First-principles data

Formula & Symmetry & Method & Mean atomic volume [A^3/atom] \\
\hline
FeCo$_2$GaC & P4/mmm & r2SCAN+rVV10 & 10.5 \\